Crystal & Space group & System & Theory & Result \\
\hline
Hf6PtC4Cl3 & C2/m & (001) surface & the study of adsorption in HSE06 (starting from r2SCAN's structures) & HSE06 adsorption energy of H 0.60 eV \\
(210)-oriented Al$_2$As$_4$SiZn surface & P222$_1$ & - & the study of adsorption in HSE06 (starting from r2SCAN's structures) & HSE06 adsorption energy of H -0.25 eV \\
(001)-oriented MoReSi$_{16}$W$_6$ surface & Pmma & - & the study of adsorption in HSE06 (starting from r2SCAN's structures) & HSE06 adsorption energy of H -0.82 eV; HSE06 adsorption energy of Cl -0.99 eV; hydrogen adsorption energy minus chlorine adsorption energy with the HSE06 hybrid functional 0.17 eV \\
(001)-oriented BiCo$_2$S$_2$Sb surface & P2$_1$ & - & the study of adsorption in HSE06 (starting from r2SCAN+rVV10's structures) & HSE06 adsorption energy of H -0.94 eV \\